With AFQMC on cohesion (with the RPA's size correction), we obtain for BeAlAsTe (R3m, rhombohedral) a cohesive energy by AFQMC of 3.69 eV per atom and a share of the cohesive energy that comes from correlation of 38 %.
With AFQMC on cohesion (with the RPA's size correction), we obtain for MgZn3O4 (I4/mmm) a cohesive energy by AFQMC of 4.08 eV per atom and a share of the cohesive energy that comes from correlation of 39 %.
Calculations on KMoAsS (R3m, rhombohedral) with AFQMC on cohesion (with the RPA's size correction) yield a cohesive energy by AFQMC of 4.12 eV per atom and a share of the cohesive energy that comes from correlation of 79 %.
Calculations on PbGe2O6 (P-31m, trigonal) with AFQMC on cohesion (with the RPA's size correction) yield a cohesive energy by AFQMC of 4.69 eV per atom and a share of the cohesive energy that comes from correlation of 49 %.
With AFQMC on cohesion (with the RPA's size correction), we obtain for Zn3TeO6 (R3) a cohesive energy by AFQMC of 3.79 eV per atom and a share of the cohesive energy that comes from correlation of 50 %.
Calculations on Zr3N4 (Fd-3m) with AFQMC on cohesion (with the RPA's size correction) yield a cohesive energy by AFQMC of 7.15 eV per atom and a share of the cohesive energy that comes from correlation of 39 %.
With AFQMC on cohesion (with the RPA's size correction), we obtain for Be4AlO4N (R-3m) a cohesive energy by AFQMC of 6.02 eV per atom and a share of the cohesive energy that comes from correlation of 26 %.
With AFQMC on cohesion (with the RPA's size correction), we obtain for K2Mg3SiAs4 (C222, orthorhombic) a cohesive energy by AFQMC of 2.94 eV per atom and a share of the cohesive energy that comes from correlation of 46 %.